Calculations on ordered Ba₀.₅Sr₀.₅Mn₂O₄ (space group P-31m, trigonal) with BEEF-vdW yield a magnetic moment of 1.14 μ_B/atom.